First-principles data

| Compound | Space group | Case | Theory | Remark | Result | observed |
|---|---|---|---|---|---|---|
| Co₅IrTi₆ | Immm | under uniaxial strain of +1% in the [010] direction | GGA-PBEsol | - | net magnetic moment μ 0.40 μB per atom | - |
| RuTi₃ | Fm-3m | at 5 GPa | GGA-PBEsol | - | net magnetic moment μ 0.00 μB per atom | - |
| IrRh₈RuV₂ | C2/m | - | HSE | - | calculated band gap 0.00 eV | - |
| TiMn2Se6 | P-3m1 | at 4 GPa | rev-vdW-DF2 | - | density of states N(E) averaged over approximately EF ± 0.2 eV 0.513 states/eV per atom; near-EF spin polarization -32.64 %; largest on-site spin moment 2.644 μB | - |
| CrF₆Fr | R-3m | AFM, alternating (0001) planes | r²SCAN | - | calculated density 4.473 g/cm3; ⟨dNN⟩ 1.952 Å | - |
| Ge₅Si₃ | P-43m | - | GGA-PBEsol | - | average volume per atom 21.8 A^3/atom | - |
| HfSeTe | Immm | at 4.5 GPa | GAM | doubtful: the gap is so narrow that the bands may be crossed or inverted | calculated direct band gap 0.256 eV | - |
| Ti2Sn | P63/mmc | +2.4% shear strain between [1-100] and [0001] | GGA-PBEsol | - | calculated band gap 0.00 eV | - |
| Ge₄Ni₃SnY₂ | P-4m2 | using the Y₂Ni₃AlGe₄ cell parameters | r2SCAN+rVV10 | - | density of states N(E) averaged over approximately EF ± 0.2 eV 0.294 states/eV per atom | - |
| Cu₂NiSn | P4/mmm | - | AM05 | - | density of states N(E) averaged over approximately EF ± 0.2 eV 0.440 states/eV per atom; Fermi velocity averaged over the Fermi surface 7.093 10⁵ m/s | - |
| CoCuNi | P4/nmm | - | RPA@PBEsol | doubtful: it includes the strain energy of another functional's geometry | formation energy per atom -0.01 eV/atom | - |
| Pd₆Se₇Te | Cm | - | HSE | - | density of states N(E) averaged over approximately EF ± 0.4 eV 0.316 states/eV per atom | - |
| Co₄Sc₃Zn | R-3m | - | GGA-PBEsol | - | calculated density 6.656 g/cm3; ⟨dNN⟩ 2.528 Å; lattice constant a 4.257 Å; c lattice constant 20.80 Å; average distance from the Co site to its first coordination shell 2.717 Å | - |
| Sc2Rh4Ag2B | I4/mmm | - | MACE-MPA-0 (machine-learned potential) | without LO-TO splitting | highest optical phonon frequency at Γ 532 1/cm | - |
| LaMnO₆Sb | P312 | - | r2SCAN+rVV10 | - | formation energy per atom -2.49 eV/atom | - |
| As₂C₂F₁₂N₂Te₄ | P2₁/c | at 1 GPa | HSE06+D3(BJ) | doubtful | average electron effective mass 2.15 m_e | - |
| Al₄SSeSi₂ | Aem2 | - | LDA | doubtful: it includes the strain energy of another functional's geometry | formation energy per atom -0.33 eV/atom | - |
| CuSb₃Ta₂ | P-4m2 | - | HSE12 | - | B0 142 GPa | - |
| strontium boride (SrB₆) | Pm-3m | - | MS0 | - | average volume per atom 10.5 A^3/atom | - |
| Ga₂GeN | P6₃/mmc | at 6 GPa | LDA | - | density of states N(E) averaged over approximately EF ± 0.2 eV 0.336 states/eV per atom | - |
| CdO | Fm-3m | +1.6% biaxial strain in the (001) plane | PET-OMat-S (machine-learned potential) | - | strain energy Es 3.212 meV atom⁻¹; ⟨σ∥⟩ (tension positive) 2.305 GPa | - |
| C6H8N3O5Re | P-1 | - | DD-r2SCANH | - | calculated direct band gap 5.952 eV | - |
| SiSn | F-43m | +1.5% (111) biaxial strain | GGA-PBEsol | - | strain energy Es 4.983 meV atom⁻¹; ⟨σ∥⟩ (tension positive) 2.003 GPa | - |
| rocksalt lead(II) telluride | Fm-3m | strained +1.2% in shear between [110] and [001] | HISS | - | calculated direct band gap 1.266 eV; strain energy Es 0.260 meV atom⁻¹; shear stress τ 0.205 GPa | unstrained PbTe (rocksalt, Fm-3m): smallest direct gap = 0.32 eV (300 K) |